Ag$_6$SF$_5$ in C2/m was studied in r²SCAN, where its hyperbolic bandwidth equals 0.26 eV and its interband ε$_2$ averaged over 800–2500 nm equals 2.7.